the gas-phase dissociative electron attachment e⁻ + WOCl3 → WCl3⁻ + O by PBE0-D3(BJ)//ωB97X-D3(BJ) (remark: not checked against measurements) -> thermochemical threshold at 0 K 5.05 eV